According to SCAN, InRhF6 [C2/m, #12] (remark: doubtful: it includes the strain energy of another functional's geometry) has an E_form of -2.25 eV per atom.

According to r2SCAN, a Nb atom occupying a Ta lattice site in Ti7TaC4 [R3m, #160] (1 out of 4) has a near-Fermi-level density of states (DOS, window half-width ≈ 0.4 eV) of 0.541 states/eV per atom.